OH-terminated 4H-SiC(0001) (one OH per surface Si), reaction O-H* + SiH3(NiPr2) → O-SiH3* + HNiPr2 (first ligand exchange), surface supercell of 0.98 nm²; transition-state theory on ωB97M-V//r2SCAN+rVV10 with a CCSD(T) cluster correction (remark: r2SCAN+rVV10 missed its lab check on barriers; a higher saddle may lie on the way; a lower path may exist; on the hexagonally stacked one of this polytype's two terraces); base-10 logarithm of the rate constant (s⁻¹) at 100 °C, with the adsorbed state as the initial state 4.2; base-10 logarithm of the rate constant (s⁻¹) at 200 °C, with the adsorbed state as the initial state 5.9; base-10 logarithm of the rate constant (s⁻¹) at 300 °C, with the adsorbed state as the initial state 7.0; base-10 logarithm of the rate constant (s⁻¹) at 400 °C, with the adsorbed state as the initial state 7.8
α-cristobalite SiO₂(101) with a single-silanol surface concentration of 4.9 × 10¹⁴ cm⁻², reaction O-H* + Ge2H6 → O-GeH3* + GeH4 (first ligand exchange; GeH3 = germyl), simulation cell of area 1.63 nm²; transition-state theory on rev-vdW-DF2//r2SCAN+rVV10 (remark: r2SCAN+rVV10 missed its lab check on barriers); log_10 k(300 °C) for barrier crossing by the adsorbed reactant (k in s⁻¹) -4.3; log_10 k(400 °C) for barrier crossing by the adsorbed reactant (k in s⁻¹) -2.0
hydroxylated m-HfO₂(1̄11) surface with 2.3 nm⁻² terminal and 2.3 nm⁻² bridging OH, reaction OH* + tBuOH → OtBu* + H2O (surface group's replacement), simulation cell of area 1.31 nm²; transition-state theory on RPBE//r2SCAN+rVV10 (remark: not checked against measurements; a lower path may exist; the barrier may be largely the molecule's release from another site; the products lie above the transition state); log_10 k(100 °C) for barrier crossing by the adsorbed reactant (k in s⁻¹) 8.2; log_10 k(200 °C) for barrier crossing by the adsorbed reactant (k in s⁻¹) 9.3; log_10 k(300 °C) for barrier crossing by the adsorbed reactant (k in s⁻¹) 10.0
β-Si₃N₄(0001) slab with 6.0 NH₂ and 6.0 NH surface sites per nm², reaction Al-N-H* + Ti(NMe2)4 → Al-N-Ti(NMe2)3* + HNMe2 (next cycle's ligand exchange; following N-H* + AlMe3 → N-AlMe2* + CH4 and then N-AlMe2* + NH3 → N-AlMe(NH2)* + CH4 and then N-AlMe(NH2)* + NH3 → N-Al(NH2)2* + CH4; the grafted Al is bonded to one N and two NH2 of the surface), simulation cell of area 1.50 nm²; transition-state theory on HSE06-D3(BJ)//r2SCAN+rVV10 (remark: r2SCAN+rVV10 missed its lab check on barriers); log_10 k(100 °C) for barrier crossing by the adsorbed reactant (k in s⁻¹) 4.2; log_10 k(200 °C) for barrier crossing by the adsorbed reactant (k in s⁻¹) 5.9; log_10 k(300 °C) for barrier crossing by the adsorbed reactant (k in s⁻¹) 6.9; log_10 k(400 °C) for barrier crossing by the adsorbed reactant (k in s⁻¹) 7.6
beta-Ga₂O₃(010) bearing 2.9 terminal F/nm² and 8.7 bridging F/nm² after fluorination, etch step *GaF2 + *O + HF(g) + H2O(g) → *GaF2-F + *O-H + H2O(g) (HF splitting its H-F bond over GaF2 and O, with H2O as the proton's relay), at a site with one Ga that starts bonded to F at 1.75, F at 1.99, O at 1.87, O at 1.87 and O at 2.05 Å, 1.37 nm² cell; transition-state theory on r2SCAN+rVV10 (remark: not checked against measurements; a barrierless path may exist; a higher saddle may lie on the way; the products lie above the transition state; the surface is metastable, as it has a lower form); log10 of the forward rate constant (s⁻¹) at 25 °C, starting from the adsorbed reactant -9.9; log10 of the forward rate constant (s⁻¹) at 250 °C, starting from the adsorbed reactant -0.1; log10 of the forward rate constant (s⁻¹) at 600 °C, starting from the adsorbed reactant 5.2
bare Al(111), reaction Co(C5H5)(CO)* → Co(C5H5)* + CO* (further dissociation; following CoCp(CO)2 → Co(C5H5)(CO)* + CO*; the grafted Co is bonded to three Al of the surface), 1.10 nm² cell; transition-state theory on RPBE//r2SCAN+rVV10 (remark: not checked against measurements); lg(k/s⁻¹) at 100 °C 4.4; lg(k/s⁻¹) at 200 °C 6.2; lg(k/s⁻¹) at 300 °C 7.3; lg(k/s⁻¹) at 400 °C 8.1
silicon (001)-2x1 passivated with hydrogen except at the sites involved, reaction F* + H* → HF(g) (recombinative desorption) at facing atoms of two dimer rows (Ge-F and Ge-H), simulation cell of area 2.36 nm²; transition-state theory on r2SCAN+rVV10 (remark: this method missed its lab check on barriers; a state with two lone dangling bonds may have a lower, spin-polarized form); log₁₀[k(400 °C)/s⁻¹] for the barrier-crossing step -1.8; log₁₀[k(600 °C)/s⁻¹] for the barrier-crossing step 1.7; log₁₀[k(800 °C)/s⁻¹] for the barrier-crossing step 3.9; log₁₀[k(1000 °C)/s⁻¹] for the barrier-crossing step 5.4
clean Si(001)-2×1, reaction SiH2Cl2(g) → SiHCl2* + H* (dissociative adsorption) at the two atoms of one dimer (bare Si and bare Si), 2.36 nm² cell; transition-state theory on r2SCAN+rVV10 (remark: this method missed its lab check on barriers); base-10 logarithm of the rate constant (s⁻¹) at 800 °C, with the adsorbed state as the initial state 10.7; base-10 logarithm of the rate constant (s⁻¹) at 1000 °C, with the adsorbed state as the initial state 10.8
bare (101̄0) surface of wurtzite ZnO, reaction WF5* → WF4* + F* (further dissociation; following WF6 → WF5* + F*; the grafted W is bonded to one O of the surface), surface supercell of 1.34 nm²; transition-state theory on ωB97M-V//r2SCAN+rVV10 (remark: not checked against measurements); log10[k(100 °C)/s⁻¹], starting from an intermediate 6.4; log10[k(200 °C)/s⁻¹], starting from an intermediate 7.9; log10[k(300 °C)/s⁻¹], starting from an intermediate 8.9; log10[k(400 °C)/s⁻¹], starting from an intermediate 9.6
H/Ge(110) surface, H-covered everywhere but the reaction site, reaction CH3* + H* → CH4(g) (recombinative desorption) at two top atoms that face each other across a trough (Ge-CH3 and Sn-H), surface supercell of 1.36 nm²; transition-state theory on HSE06-D3(BJ)//r2SCAN+rVV10 with a ωB97M-V cluster correction (remark: r2SCAN+rVV10 missed its lab check on barriers); lg(k/s⁻¹), path start → TS, at 300 °C -9.0; lg(k/s⁻¹), path start → TS, at 400 °C -5.7; lg(k/s⁻¹), path start → TS, at 500 °C -3.3
adsorbate-free Ta(110), reaction NMe2* + H* → HNMe2 (ligand's removal by adsorbed hydrogen; following HNMe2 → NMe2* + H*), surface supercell of 1.23 nm²; transition-state theory on r2SCAN+rVV10 (remark: not checked against measurements; the products lie above the transition state); lg(k/s⁻¹) at 100 °C -13.0; lg(k/s⁻¹) at 200 °C -7.3; lg(k/s⁻¹) at 300 °C -3.5; lg(k/s⁻¹) at 400 °C -0.9
hydroxylated (001) surface of monoclinic ZrO₂, bearing 7.5 bridging OH groups per square nanometre, reaction O-H* + AlCl3 → O-AlCl2* + HCl (first ligand exchange), surface supercell of 1.07 nm²; transition-state theory on HSE06-D3(BJ)//r2SCAN+rVV10 (remark: r2SCAN+rVV10 missed its lab check on barriers; a higher saddle may lie on the way; a lower path may exist); base-10 logarithm of the rate constant (s⁻¹) at 100 °C, with the adsorbed state as the initial state 2.4; base-10 logarithm of the rate constant (s⁻¹) at 200 °C, with the adsorbed state as the initial state 4.9; base-10 logarithm of the rate constant (s⁻¹) at 300 °C, with the adsorbed state as the initial state 6.5; base-10 logarithm of the rate constant (s⁻¹) at 400 °C, with the adsorbed state as the initial state 7.7